Si(001) with an overlayer of Si4O5N2, Si atom (bonded to 4 Si at 2.33 to 2.47 Å; 4.1 Å from the defect's centre; 5.2 Å into the Si from the interface) at interstitial H (charge -1; 7.4 Å into the Si from the interface) in a stack
functional: r²SCAN ΔSCF on HSE06 geometries
remark: atoms' shifts narrowly missed their lab check; one small model of the interface; the frozen core made Si's shifts 12% too large in test molecules
core-level Si 2p binding-energy shift (relative to the mean line inside the Si without the defect): -0.84 eV

4H-SiC substrate with its polar faces covered by nitrided SiO2, Si atom (bonded to 1 H at 1.48 Å and 3 C at 1.87 to 1.88 Å; bonded to the added H; 0.8 Å into the 4H-SiC from the interface at the Si face (0001) of 4H-SiC) at interstitial H (charge -1; 0.7 Å into the amorphous SiO2 from the interface at the Si face (0001) of 4H-SiC) in a stack
functional: r²SCAN ΔSCF on HSE06 geometries
remark: atoms' shifts narrowly missed their lab check; one small model of the interface; the frozen core made Si's shifts 12% too large in test molecules
core-level Si 2p binding-energy shift (relative to the same atom without the defect): -0.62 eV

Si(001) with an overlayer of SiO2, Si atom (bonded to 1 H at 1.69 Å and 4 Si at 2.34 to 2.54 Å; bonded to the added H; 8.0 Å into the Si from the other interface) at interstitial H (charge -1; 8.9 Å into the Si from the interface) in a stack
functional: PBEsol ΔSCF on HSE06 geometries
remark: atoms' shifts narrowly missed their lab check; one small model of the interface; the frozen core made Si's shifts 12% too large in test molecules
core-level Si 2p binding-energy shift (relative to the mean line inside the Si without the defect): -0.41 eV
initial-state part of the Si 2p shift (relative to the mean line inside the Si without the defect): -0.42 eV
final-state (screening) part of the Si 2p shift (relative to the mean line inside the Si without the defect): 0.01 eV

(100)-oriented orthorhombic Hf0.5Zr0.5O2 on amorphous SiO2, Si atom (bonded to 3 O at 1.60 to 1.63 Å and 1 Si at 2.38 Å; 1.4 Å from the defect's centre; 4.9 Å into the amorphous SiO2 from the interface) at an O vacancy (charge 0; 5.7 Å into the amorphous SiO2 from the interface) in a stack
functional: HSE06 ΔSCF
remark: atoms' shifts narrowly missed their lab check; one small model of the interface; the alloy is an ordered stand-in; the frozen core made Si's shifts 12% too large in test molecules
core-level Si 2p binding-energy shift (relative to the same atom without the defect): -0.78 eV